Simulation summary

gaseous Hf(SH)4, name: tetrakis(sulfanyl)hafnium
functional: binary-encounter-Bethe (BEB) theory on G0W0 levels//ωB97X-D3(BJ)
remark: not checked against measurements
total electron-impact ionization cross section at 100 eV: 19.9 Å²
total electron-impact ionization cross section at 200 eV: 14.9 Å²
total electron-impact ionization cross section at 500 eV: 8.32 Å²
total electron-impact ionization cross section at 1000 eV: 4.94 Å²

free-standing (-111) slab of monoclinic (P21/c) ZrO2 with 6 cation layers, with 2 H2O taken up on each face, doped with 1 Al for Zr and 1 interstitial H per 44 Å² cell, dopants in the outermost cation layer
functional: LDA on r2SCAN+rVV10 geometries
remark: not checked against measurements
Al dopant formation energy with α-Al2O3 and H2O as sources and monoclinic ZrO2 as sink: -0.099 eV per Al

hydroxylated monoclinic-phase HfO2(-111) at 2.3 terminal OH, 2.3 bridging OH and 2.3 H2O per nm², reaction O-H* + AlCl3 → O-AlCl2* + HCl (first ligand exchange), calculated in a cell of 1.31 square nanometers
functional: HSE06-D3(BJ)//r2SCAN+rVV10
remark: not checked against measurements; other bonds change too
ΔE_rxn (separated reactants → separated products): -2.20 eV
reaction energy ΔEr before product desorption, referenced to the separated reactants: -2.87 eV
energy of desorption of the volatile reaction product: 0.67 eV

IrSi(011) slab with one Zr atom substituted at the Ir site 0.6 Å below its Si-terminated surface, off-site relaxation of Zr, indices for a cell with b < a < c
functional: BEEF-vdW on rescaled rev-vdW-DF2 geometries
remark: the same calculation in rev-vdW-DF2 missed its lab check on pure metals; reference state: a whole plane shifted sideways, so it may depend on the slab's size
segregation energy ΔE_seg referenced to a like site 3.5 Å beneath the surface (negative values favour this site): -0.20 eV

the aqueous conversion of [Ce(NO3)(H2O)7]²⁺ (capped square antiprismatic, doublet, ligand bound by 2 O) to [Ce(NO3)(H2O)8]²⁺ (capped square antiprismatic, doublet, ligand bound by 1 O), balanced by liquid water; ligand, in any protonation state: nitrate
functional: LC-ωPBE-D3(BJ)/SMD//B3LYP-D4 with no outer waters
remark: not checked against measurements
ΔG° at 25 °C: 17.1 kJ/mol

dissociation of adsorbed CH2CH(CH2)NC(CH2)NC(CH2)CH2 into adsorbed CH2C(CH2)NC(CH2)N and CH2CHCH2 on Ni/Si-terminated NiSi(010) (lattice parameters b < a < c)
functional: r2SCAN+rVV10//rev-vdW-DF2
remark: the same calculation in rev-vdW-DF2 missed its lab check
reaction barrier measured from the adsorbed reactant: 1.01 eV

a-InGaZnO (In:Ga:Zn = 1:3:6), In atom (neighbours O at 2.06, 2.07, 2.15, 2.17 and 2.62 Å; nearest metal Ga at 2.93 Å; 2.51 Å from the defect) at an O vacancy (charge +2; the missing O was bonded to 1 In, 1 Ga and 2 Zn; nearest metals Ga at 2.2 Å, Zn at 2.2 Å, Zn at 2.3 Å, In at 2.5 Å and Zn at 2.9 Å)
functional: r2SCAN
remark: not checked against measurements; a learned potential made the glass; without the cell's charged background, about 0.2 eV higher per unit of positive charge; with the core hole its sign may differ
ΔEB(In 1s, initial state) with respect to the pristine-film In average: 0.72 eV
initial-state In 1s core-level binding energy shift relative to the same atom in the defect-free structure: 0.55 eV

HfZrO4 (Pc), vacant hafnium site (VHf), μ_tot(q = -1) = 1 μB, μ_tot(q = -2) = 0 μB
functional: HSE06
remark: such barriers missed their lab check, and real ones can be far lower
classical electron-capture energy barrier from the crossing of the configuration-coordinate curves, initial charge -1: 0.87 eV
Eb (Marcus), electron capture, q = -1: 0.77 eV